Calculated properties

Calculations on a surface Ga atom (bonded to 5 O, and to Cl of the adsorbate; 1.7 Å below the adsorbate-free surface's top heavy atom) beside reacted HCl (split into Cl (on Ga) and H (on O)) on (010) β-Ga2O3 hydroxylated to 5.8 bridging and 5.8 terminal OH/nm² (coverage 0.73 per nm²) with r2SCAN ΔSCF on r2SCAN+rVV10 geometries (remark: its lab check passed, but had no case like this; other products may be lower) yield a Ga 2p3/2 BE shift from the substrate signal of 0.00 eV, a Ga 2p3/2 BE shift from the substrate line (initial-state part only) of -0.12 eV and a relaxation contribution to the Ga 2p3/2 chemical shift with respect to the substrate peak of 0.12 eV.

With r2SCAN ΔSCF on r2SCAN+rVV10 geometries, we obtain for a surface Ga atom (bonded to 3 As, and to N of the adsorbate; 0.2 Å below the adsorbate-free surface's top heavy atom) beside intact adsorbed HfCp(NMe2)3 on bare GaAs(110) (coverage 0.74 per nm²) (remark: its lab check passed, but had no case like this) a Ga 2p3/2 BE shift from the substrate signal of -0.11 eV, a Ga 2p3/2 BE shift from the substrate line (initial-state part only) of -0.38 eV and a relaxation contribution to the Ga 2p3/2 chemical shift with respect to the substrate peak of 0.27 eV.